Formula & Space group & System & Functional & Spacing of the Al-Al neighbours stretched most by the load at 0% strain in tension [Å] & Spacing of the Al-Al neighbours stretched most by the load at 1% strain in tension [Å] & Spacing of the Al-Al neighbours stretched most by the load at 2.5% strain in tension [Å] & Spacing of the Al-Al neighbours stretched most by the load at 5% strain in tension [Å] & Spacing of the Al-Al neighbours stretched most by the load at 7.5% strain in tension [Å] \\
\hline
platinum dialuminide & No. 225 & CaF2-type, uniaxial tensile stress along [100] superimposed on a fixed hydrostatic pressure of 8 GPa, other stresses relaxed, stress and strain measured from the pressurized state & r²SCAN & 2.900 & 2.929 & 2.973 & 3.045 & 3.118 \\